Computed values

At the RPBE level, diffusion of the pair of substitutional Mn and a vacancy on Rh sites along the Σ3 (111)[1-10] symmetric tilt grain boundary in CsCl-type RhAl (remark: not checked against measurements) shows a segregation energy from the same defect in bulk RhAl (negative if bound) of -0.26 eV.

According to LAK on r2SCAN geometries, a Zn atom (bonded to 4 O at 1.93 to 2.00 Å) in indium zinc oxide (amorphous, 1 In per 5 Zn) (defect-free, melt-quenched sample 4) (remark: such values missed their lab check; a learned potential made the glass; the sign means little, as η is near 1) has a quadrupole coupling C_Q of ⁶⁷Zn of -16.7 MHz.

According to r2SCAN meta-GGA, an extra In atom in amorphous WO3 (charge +3, mean over cells) (remark: not checked against measurements; a learned potential made the glass; may be too low, as a lower state was found) has a barrier to migrate 10 Å from its lowest site of 2.56 eV.

According to r2SCAN ΔSCF on r2SCAN+rVV10 geometries, a C atom (bonded to 2 H and 2 C; one of 2 alike) of intact adsorbed BuSH on bare (-111) surface of monoclinic ZrO<sub>2</sub> (areal coverage of 0.75 per square nanometer) (remark: its lab check passed, but had no case like this; at best metastable, as a reacted form is lower) has a core-level C 1s binding energy (from the vacuum level of the adsorbate-free surface, calibrated to one measured line) of 289.87 eV.

At the binary-encounter-Bethe (BEB) theory on Hartree-Fock orbitals with an ωB97M-V threshold level, gaseous TeBr3 (name: tellurium tribromide) (remark: this method missed its lab check) shows a peak total electron-impact ionization cross section of 16.3 Å².

At the PBE0-D3(BJ)/SMD//B3LYP-D4 level, the aqueous cleavage of the W-O bond of WO2(OH)-OWO2OH (a cluster model of WO3) by OH⁻ (4 further explicit waters, etchant at 1 mol/L, hydrolysis) (remark: this method missed its lab check; includes the metal's uptake of water; the metal may hold too few waters; forms with a further bridge, which can be much lower, were left out) shows a Gibbs energy of the transition state relative to the separated reactants (W-O breaks, 25 °C) of -72.4 kJ/mol.

According to DFT-LDA, a SrTiO<sub>3</sub>–SrHfO<sub>3</sub> perovskite superlattice with (001) orientation (stacking 1/3, all stresses relaxed, Pc structure, pc axes, a no longer than b) (remark: the same calculation in r2SCAN+rVV10 missed its lab check; the cell is polar, so this may be a frozen ferroelectric's response; omits the quantum motion that keeps real SrTiO3 non-polar) has a soft-mode frequency along a of 152 cm-1, a soft-mode frequency along b of 152 cm-1, a soft-mode frequency along c of 195 cm-1, a soft-mode share of the ionic permittivity along a of 0.07, a soft-mode share of the ionic permittivity along b of 0.07 and a soft-mode share of the ionic permittivity along c of 0.38.

According to optB88-vdW//rev-vdW-DF2, the reaction Si3H8* → SiH3SiH2SiH2* + H* on Si-terminated PtSi(011) (axes b < a < c) precovered with 4.4 PF3 per nm² (cell cross-section 1.58 nm^2) (remark: the same calculation in rev-vdW-DF2 missed its lab check on clean surfaces' barriers; the layer has a lower arrangement that the search missed; the search may have missed a lower arrangement of the layer; the clean surface was searched harder than the layer; the saddle is mainly another motion than the bond's breaking; it binds differently on the clean surface) has an energy of the transition state less that on the clean surface, both relative to the gas of 0.13 eV.

According to optB88-vdW//rev-vdW-DF2, O<sub>2</sub> adsorbed on the Ir(111) surface with 1.9 preadsorbed Cp ligands per nm² (cell cross-section 1.61 nm^2) (remark: the same calculation in rev-vdW-DF2 missed its lab check on clean surfaces; an adsorbed state may be short-lived; the layer has a lower arrangement that the search missed; the clean surface's cell may differ in width) has a change in adsorption energy from the clean surface (positive if weaker) of -0.13 eV.

According to ωB97M-V//ωB97X-D3(BJ), the reactant complex of the gas-phase ligand exchange TaBr5 + Al(N(CH3)2)3 → Ta(N(CH3)2)Br4 + Al(N(CH3)2)2Br (singlet) (remark: not checked against measurements) has an enthalpy at 298 K relative to the separated reactants of -37.1 kJ/mol.

According to HISS, H interstitial in amorphous In-Mg-O (In:Mg = 5:1) (sample #1 (145 atoms), Fermi level at the CBM, relative to ½H<sub>2</sub>) (remark: a learned potential made the glass; not checked against measurements) has a formation energy at the most stable site (charge +1) of -1.12 eV, a formation energy at the most stable site (charge -1, counting only the hydride at -1) of 0.60 eV and a formation energy at the most stable site (charge -1, as a hydroxyl beside two trapped electrons) of 0.38 eV.

According to r2SCAN meta-GGA, CZr [Fm-3m] (fully relaxed (111)[11-2] shear deformation) has a strain energy (at 1.4% shear strain) of 1.4 meV/atom, a strain energy (at 3.5% shear strain) of 8.9 meV/atom, a strain energy (at 7% shear strain) of 35.8 meV/atom, a strain energy (at 10.5% shear strain) of 80.4 meV/atom and a strain energy (at 14% shear strain) of 142.1 meV/atom.